Simulation summary

compound; space group; case; functional; result
PbCuPd5Mn3; P4/mmm; -; DFT-r2SCAN; "shear modulus 57 GPa; Young's modulus 149 GPa"
SnGaLaSrO6; P2_1; -; DFT-r2SCAN; energy of formation -2.71 eV per atom
AlPt2Ba2; Immm; -; DFT-r2SCAN; volume 26.7 Å³ per atom
LuRh2B2; I4/mmm; (001) surface; DFT-r2SCAN; adsorption energy of whole CH4 in r2SCAN -0.24 eV
CoPrGe; P4/nmm; -; DFT-r2SCAN; "density 7.35 g/cm³; energy above competing phases 33 meV/atom; states at Fermi level 0.31 per eV per atom"
GaFe2B2H; Cmmm; -; DFT-r2SCAN; volume 8.2 Å³ per atom
bismuth oxytelluride; I4/mmm; (112) facet; r2SCAN+D4; ionization potential 4.71 eV
InCuPtNi; Pmmm; -; DFT-r2SCAN; bulk modulus 175 GPa